Calculated properties

LAK on r2SCAN geometries gives an O atom (bonded to 1 In and 3 Zn; 3.18 Å from the defect) at an O vacancy (charge 0; the missing O was bonded to 2 In and 2 Zn; nearest metals Zn at 1.7 Å, In at 1.8 Å, In at 2.1 Å, Zn at 2.9 Å and Zn at 3.5 Å) in amorphous In-Zn oxide (In:Zn = 1:2) (remark: such values missed their lab check; a learned potential made the glass; it may ionize in a larger cell) a quadrupole coupling C_Q of ¹⁷O of 2.56 MHz.

LAK on r2SCAN geometries gives an O atom (bonded to 2 Ga and 1 Zn; 2.42 Å from the defect) at an O vacancy (charge 0; the missing O was bonded to 1 Ga and 2 Zn; nearest metals Ga at 1.4 Å, Zn at 1.8 Å, Ga at 2.9 Å, Zn at 3.1 Å and Ga at 3.8 Å) in underdense amorphous InGaZnO4 of density 5.53 g/cm³ (remark: such values missed their lab check; a learned potential made the glass) a quadrupole coupling C_Q of ¹⁷O of 3.79 MHz.